Task: estimate the HSE06 result for RbAg2AsCl8 in P-1.
Answer: theoretical energy gap 0.16 eV

Task: estimate the r2SCAN+rVV10 result for Cs3S6Sc2U in C2/m.
Answer: spontaneous magnetization 0.11 T and spin polarization P at the Fermi energy 88 %

Q: What does r²SCAN give for BaCaP2Pd2 in P-3m1?
A: The interband contribution to ε_2 at 0.5 eV is 2.6, the interband contribution to ε_2 at 0.75 eV is 9.2, the interband contribution to ε_2 at 1 eV is 21, the interband contribution to ε_2 at 1.25 eV is 9.9, the interband contribution to ε_2 at 1.5 eV is 6.5 and the interband contribution to ε_2 at 2 eV is 6.2.

Q: What does r²SCAN give for CaMg3Rh in P2_1/m?
A: The reflectance at a wavelength of 450 nm is 62 %, the reflectance at a wavelength of 550 nm is 63 %, the reflectance at a wavelength of 633 nm is 70 % and the reflectance at a wavelength of 650 nm is 71 %.

Q: What does r²SCAN give for Co4Rh3Ir2 in C2/m?
A: The heat of formation is 0.02 eV per atom.

Task: estimate the r²SCAN result for Ga2LaPd5Y in P4/mmm (remark: metallic, and in good metals electrons carry most of the heat).
Answer: K/μ 3.25, longitudinal acoustic velocity 4.22 km s⁻¹, speed of sound (transverse waves) 1.97 km s⁻¹, mean sound velocity v_m 2.22 km s⁻¹, θ_Debye 250 K and κ_ph,min 0.65 W/m·K

Q: What does r2SCAN+rVV10 give for Bi2PdRhSr2 in Ibam?
A: The V_zz at the Sr nucleus is 0.62 ×10²¹ V/m², the EFG asymmetry (Sr) is 0.64, the Sr quadrupolar coupling magnitude is 4.56 MHz, the maximum strontium nuclear quadrupole resonance (NQR) frequency is 0.735 MHz, the V_zz at the Rh nucleus is 3.39 ×10²¹ V/m² and the EFG asymmetry (Rh) is 0.65.

Task: estimate the r²SCAN result for Al3PdSi2Sr3 in P-62m (remark: metallic, and in good metals electrons carry most of the heat).
Answer: K/μ 1.58, longitudinal acoustic velocity 5.21 km s⁻¹, speed of sound (transverse waves) 3.05 km s⁻¹, mean sound velocity v_m 3.38 km s⁻¹, θ_Debye 356 K and κ_ph,min 0.79 W/m·K